DFT results

monoclinic Zr₃NbSi₄C₈ (space group No. 6), Zr_{Si}× (site 4 of 4), 32 atoms per supercell by OFR2 (remark: doubtful: the average over energy may be far from the value at the Fermi level itself, and can even change the other way) → density of states within about 0.4 eV of the Fermi energy 0.221 states/eV per atom
tetragonal CeMo₂CSi₂ (space group No. 123), As_{Si}, substituted fraction x = 1/8 by r²SCAN → density of states within about 0.4 eV of the Fermi energy 1.268 states/eV per atom